Calculated properties

| compound | symmetry | case | functional | remark | result | measured |
|---|---|---|---|---|---|---|
| In2HfO5 | - | slab model of the (001) surface, about 11 Å thick (on the ordered crystal's own axes), with Sc for the outermost In | TASK | - | ionization energy 5.39 eV | - |
| BaSr2TaN3 | Amm2 | - | HSE | doubtful | direction-averaged hole mass m_h (harmonic mean) 1.074 m_0 | - |
| gallium monoarsenide | P42/mnm | - | r²SCAN | - | a 6.920 angstrom; lattice constant c 4.011 angstrom; density 5.002 g/cm³; mean nearest-neighbour distance 2.438 angstrom; mean nearest-neighbour (NN) distance of arsenic for a coordination number of 4 2.459 angstrom | GaAs (zincblende, F-43m): density 5.3 g/cm³ (300 K) |
| Y2PtGa8 | P4/mmm | neutral interstitial C, 44-atom cell | LDA | - | electronic DOS in a window of about ±0.4 eV centered on the Fermi energy 0.341 states/eV per atom | - |
| Mg2Pb5Se7 | P-1 | neutral interstitial Mg, 28-atom cell | HSE | - | calculated highest occupied to lowest unoccupied eigenvalue gap 0.000 eV | - |
| actinium sesquioxide | P-3m1 | N dopant on an O site (6-fold site), 1 in 27 | HSE | - | calculated maximum gap around the Fermi energy 2.271 eV; calculated highest occupied to lowest unoccupied eigenvalue gap 2.271 eV; net spin magnetization integrated over the cell 1 μB | - |
| CaLa5Au6 | C2/m | neutral interstitial Ca, 24-atom cell | GGA-PBEsol | - | electronic DOS in a window of about ±0.4 eV centered on the Fermi energy 0.804 states/eV per atom | - |
| Mo5Se8Te2 | - | Sc dopant on a Mo site (site 4 of 5) in a sheet, 20% Sc | GGA-PBEsol | - | a 3.337 angstrom; length of lattice vector b 29.55 angstrom; thickness between the outermost atoms 3.848 angstrom; ⟨d⟩ from the doped site to its 6 NNs 2.666 angstrom; per-atom area change ΔA/A_0 4.070 % | - |